Calculated properties

compound	system	functional	remark	r(Cl–Al) for the newly formed bond, product [Å]
amorphous AlF$_3$	ligand transfer F* + HCl → Cl* + HF, which hands Cl to a top Al atom (originally bonded to 5 F), 1.39 nm² cell	r²SCAN+rVV10	one site of one small amorphous model	2.08